DFT results

Q: What does DFT-r2SCAN give for 211 MAX phase Ti2AlC?
A: The energy of formation is -0.83 eV per atom.

Task: estimate the PBEsol+DMFT result for MnCoRuSn in Pmmm, no. 47.
Answer: largest lasting moment of a d shell in the paramagnet 3.588 μB and largest instantaneous moment of a d shell 3.744 μB

Task: estimate the SG4 result for Hf8Pd in I4/mmm, no. 139.
Answer: energy of formation -0.05 eV per atom

Q: What does optB88-vdW give for ScInTe3 in P21/m, no. 11?
A: The lowest optical phonon at the zone centre (negative if imaginary) is 17.30 cm⁻¹.

Task: estimate the DFT (LDA) result for HfZrPtSe6 in P3m1 (remark: doubtful: the gap is so narrow that the bands may be crossed or inverted).
Answer: calculated band gap 0.07 eV

Task: estimate the DFT-PBEsol result for Ga5Sn in Cmmm.
Answer: volume 19.4 Å³ per atom

Q: What does DFT-r2SCAN give for NbO in Pm-3m, no. 221 (+1% strain along [111], no Poisson relaxation)?
A: The density of states within about 0.2 eV of the Fermi level is 0.337 states/eV per atom, the energy relative to the unstrained cell is 1.599 meV/atom and the uniaxial stress, positive in tension is 4.092 GPa.

Task: estimate the OFR2 result for TaPdS2 in P-6m2, no. 187 (at the lattice parameters of VPdS2).
Answer: density of states within about 0.2 eV of the Fermi level 0.400 states/eV per atom and mean Fermi velocity 4.266 10⁵ m/s

Task: estimate the DFT-PBEsol result for NbMo in C2/m, no. 12.
Answer: resistivity at 300 K 5.8 μΩ cm

Task: estimate the PET-OMAD-S (machine-learned potential) result for HgZnSe2 in P63mc, no. 186.
Answer: lowest optical phonon at the zone centre (negative if imaginary) 23.37 cm⁻¹, mean lattice thermal conductivity at 300 K 1.373 W/(m K), lattice thermal conductivity across the c axis at 300 K 1.557 W/(m K), lattice thermal conductivity along the c axis at 300 K 1.005 W/(m K) and mean lattice thermal conductivity at 300 K with a single isotope of each element 1.385 W/(m K)

Task: estimate the r2SCAN+D3(BJ) result for SrPdO3 in C2/m, no. 12 (+1% biaxial strain parallel to (010)).
Answer: mean electronic relative permittivity 5.491 and long-wavelength refractive index (mean over directions) 2.343

Task: estimate the DFT-HSE06 result for B4N2AsP in Pm, no. 6.
Answer: bulk modulus 225 GPa